First-principles data

According to DFT-r2SCAN, B33 ZrCu has a net magnetic moment of 0.0 μB per atom.
At the r2SCAN+rVV10 level, K2Ca7 in Cmcm shows a net magnetic moment of 0.0 μB per atom.
According to DFT-r2SCAN, HfZrCN in P4/nmm has a net magnetic moment of 0.0 μB per atom.
At the DFT-r2SCAN level, Ac6MoO12 in R-3 shows a net magnetic moment of 0.0 μB per atom.
At the DFT-r2SCAN level, TiCoRu2Al2 in P3m1 (remark: the magnetic order is undecided) shows a net magnetic moment of 0.0 μB per atom.
According to DFT-r2SCAN, TlTi6O4N4 in P21/m has a net magnetic moment of 0.0 μB per atom.
According to DFT-r2SCAN, corundum-type Mg4Ta2O9 has a net magnetic moment of 0.0 μB per atom.
At the DFT-r2SCAN level, TlSn2F5 in P3 shows a net magnetic moment of 0.0 μB per atom.
At the DFT-r2SCAN level, AcPd4Au in Cmmm shows a net magnetic moment of 0.0 μB per atom.
At the r2SCAN+U level, KMnSiO2F4 in P-1 (remark: the magnetic order is undecided) shows a net magnetic moment of 0.4 μB per atom.
According to DFT-r2SCAN, NbSn2 in I4/mcm has a net magnetic moment of 0.0 μB per atom.
According to r2SCAN+rVV10, LiCuGaAlS4 in P2221 has a net magnetic moment of 0.0 μB per atom.
At the DFT-HSE06 level, TaMoO4 in Pbcn shows a net magnetic moment of 0.0 μB per atom.
According to r2SCAN+rVV10, Cs2Sr7 in P-3m1 has a net magnetic moment of 0.1 μB per atom.
At the r2SCAN+rVV10 level, silver orthovanadate (Ag3VO4) in C2/c shows a net magnetic moment of 0.0 μB per atom.
At the DFT-r2SCAN level, GdGa in Cmcm shows a net magnetic moment of 3.8 μB per atom.
According to DFT-PBEsol, La3Mg3Ni2Al in P-62m has a net magnetic moment of 0.0 μB per atom.
At the r2SCANh level, UHf22SnO24N16 in P1 (remark: the magnetic order is undecided) shows a net magnetic moment of 0.0 μB per atom.
At the DFT-r2SCAN level, Na3Dy4CuPd24O32 in R3 (remark: 4f moments left out) shows a net magnetic moment of 0.0 μB per atom.
According to DFT-r2SCAN, Cu2CdSiSe2S2 in C2 has a net magnetic moment of 0.0 μB per atom.
At the DFT-r2SCAN level, Ra2ZnTeO6 in P63mc shows a net magnetic moment of 0.0 μB per atom.
At the DFT-HSE06 level, Cu2CdSnSe2S2 in C2 shows a net magnetic moment of 0.0 μB per atom.
According to DFT-r2SCAN, TaMoGaB2 in Pmmn has a net magnetic moment of 0.0 μB per atom.
At the DFT-r2SCAN level, SrLa4O6 in Cmcm shows a net magnetic moment of 0.0 μB per atom.